{"compound": "Na2Li2V5O12", "space_group": "P-3, trigonal", "method": "PBE+U", "net magnetic moment [μB per atom]": 0.24}